crystal & space group & case & theory & near-Fermi-level density of states (DOS, window half-width ≈ 0.4 eV) [states/eV per atom] \\
\hline
Pt6Au5Zn & P-6m2 & (10-10) plane strained biaxially by -1.6% & PW91 & 0.515 \\